Simulation summary

PBEsol on rescaled r2SCAN geometries run on Mo (space group Im-3m), substitutional-interstitial Cu-B pair (Cu on the Mo site), 108-site supercell, 2.05 Å apart, sharing 2 host neighbours, B beside 4 Mo (remark: not checked against measurements; the interaction reaches far, so further shells and periodic images may matter) finished: binding energy (positive for attraction) = -0.029 eV
PBEsol on rescaled r2SCAN geometries run on Ru (space group P63/mmc), Ti-S pair (Ti on Ru's site and S on Ru's site), 96-site supercell, 2.67 Å apart, on lattice sites 2.65 Å apart, sharing 2 host neighbours (remark: the same calculation in r2SCAN missed its lab check on indium's pairs in Cu and Ag) finished: binding energy (positive for attraction) = 0.328 eV